Computed values

Compound & Theory & Remark & Result \\
\hline
the reaction MoO(N(CH3)2)* → Mo(N(CH3)2)* + O* on Mo(110) & harmonic transition-state theory on rev-vdW-DF2 & this method missed its lab check on barriers; no saddle, as the path falls straight to the products & log10 of the forward rate constant in s⁻¹ (200 °C) 8.4; log10 of the forward rate constant in s⁻¹ (300 °C) 9.2; log10 of the forward rate constant in s⁻¹ (400 °C) 9.7; log10 of the backward rate constant in s⁻¹ (300 °C, per site at unit coverages) 9.4 \\
Ru(OH)(ad) + H(ad) → Ru(ad) + H2O(ad) on Ru(10-11) & harmonic transition-state theory on RPBE//rev-vdW-DF2 & the saddle is only one stage's, and another may be higher; DFT didn't follow the whole path & log10 of the forward rate constant in s⁻¹ (200 °C, per site at unit coverages) -3.2; log10 of the forward rate constant in s⁻¹ (300 °C, per site at unit coverages) -0.4; log10 of the forward rate constant in s⁻¹ (400 °C, per site at unit coverages) 1.5; log10 of the backward rate constant in s⁻¹ (300 °C, per site at unit coverages) 9.3 \\